The Alᵢ defect in corundum (alumina) (charge +3, atom: Al with 6 O at 1.85 Å and 2 Al at 2.31 Å, part of the defect) was studied in r²SCAN ΔSCF (remark: such values missed their lab check, which had only other elements), where its core-level Al 2p binding-energy shift (relative to the perfect crystal) equals 1.43 eV, its initial-state part of the Al 2p shift (relative to the perfect crystal) equals 1.59 eV and its final-state (screening) part of the Al 2p shift (relative to the perfect crystal) equals -0.16 eV.